rhombohedral KNbO3 in R3m, +0.8% biaxial strain in the (11-20) plane by DFT (PBEsol) -> calculated direct gap Eg,dir 3.029 eV
Mo6IrPt in P4/mmm by PET-MAD-S 1.6 (machine-learned potential) -> Voigt–Reuss–Hill shear modulus 65.70 GPa, Young's modulus (Voigt–Reuss–Hill average) 181.1 GPa, single-crystal elastic constant C11 279.9 GPa, single-crystal elastic constant C12 227.7 GPa, single-crystal elastic constant C13 232.1 GPa, single-crystal elastic constant C33 285.2 GPa